First-principles data

With GGA-PBEsol, we obtain for rutile TiO2 with 1 Ga for Ti and 1 Sb for Ti in 8 formula units (lowest arrangement found, stress-free, space group Imm2) (remark: not checked against measurements) a wavenumber of the lowest-lying optic mode at the Brillouin-zone centre (24-atom cell, no LO–TO splitting) of 36 1/cm and a Gamma-point frequency of the top optical branch (24-atom cell, nonanalytic term omitted) of 795 1/cm.